Computed values

## (V_O + F) complex near the interface of a HfO$_2$/SiO$_2$ stack on a Si(001) substrate (model 2), 0.0 Å into the Si from interface 1, the upper (001) face of Si against SiO2
TASK results
remark: one site in one model; one charge is only metastable; the same calculation in HSE06 missed its lab check
E$_t$ − E$_v$ (0/-1), Si: -0.03 eV

## O vacancy with added 2 H near the interface of SiO2 on Si(001) (model 2), 1.4 Å into the amorphous SiO2 from interface 1
TASK results
remark: one site in one model; one charge is only metastable; the passivant doesn't stay bonded at the defect; the same calculation in HSE06 missed its lab check
E$_t$ − E$_v$ (+2/0), Si: -1.94 eV
E$_t$ − E$_v$ (+1/0), Si: -4.03 eV

## interstitial H near the interfaces of the Hf$_{0.5}$Zr$_{0.5}$O$_2$/SiO$_2$/Si(001) structure, 3.1 Å into the amorphous Hf0.5Zr0.5O2 from interface 2, the first interface of SiO2 with Hf0.5Zr0.5O2, bonded to 1 O at charge +1, bonded to 2 Hf + 1 Zr at charge -1
HISS results
remark: one site in one model; the same calculation in HSE06 missed its lab check
E$_t$ − E$_v$ (+1/-1), Si: 1.38 eV

## O interstitial near the Si(001) interface with Si$_4$O$_5$N$_2$, 2.7 Å into the amorphous Si4O5N2 from interface 1, bonded to 1 N + 1 Si at charge 0, bonded to 2 Si at charge -2
DFT (r2SCAN) results
remark: one site in one model; not converged with the cell's size; the same calculation in HSE06 missed its lab check
E$_t$ − E$_v$ (-1/-2), Si: 0.34 eV

## interstitial O near the interface of HfO2 on Si(001), 0.5 Å into the amorphous HfO2 from interface 1, the upper (001) face of Si against HfO2, bonded to 1 Hf + 2 Si at charge 0, bonded to 1 Hf + 1 Si at charge -2
DFT (r2SCAN) results
remark: one site in one model; one charge is only metastable; includes a wider rearrangement of the stack; its rebonding leaves an atom further out short of a bond; not converged with the cell's size; the same calculation in HSE06 missed its lab check
E$_t$ − E$_v$ (-1/-2), Si: -0.85 eV

## an O vacancy near the interface of Si2N2O on Si(001), 0.3 Å into the amorphous Si2N2O from interface 1, at a site bonded to 2 Si
DFT (r2SCAN) results
remark: one site in one model; one charge is only metastable; includes a wider rearrangement of the stack; not converged with the cell's size; the same calculation in HSE06 missed its lab check
E$_t$ − E$_v$ (+2/0), Si: -0.04 eV

## N_Si–H complex near the Si(001)/Si$_3$N$_4$ interface, 2.1 Å into the Si from interface 1
hybrid DFT (HSE06) results
remark: one site in one model; one charge is only metastable; includes a wider rearrangement of the stack; this method missed its lab check
E$_t$ − E$_v$ (+2/0), Si: -0.35 eV
E$_t$ − E$_v$ (+1/0), Si: -0.74 eV